DFT results

Calculations on trigonal ordered ZrS1.5Te0.5 (space group No. 156) with HSE06+D3(BJ) (remark: without LO-TO splitting) yield a top zone-centre optical mode of 352 cm-1.